First-principles data

## BaSrCo4O6 (C2/m)
HSE results
remark: doubtful: the cell and its end members may not have kept one structure
mixing enthalpy with respect to Cmmm SrCo₂O₃ and Cmmm BaCo₂O₃: 3.714 meV atom⁻¹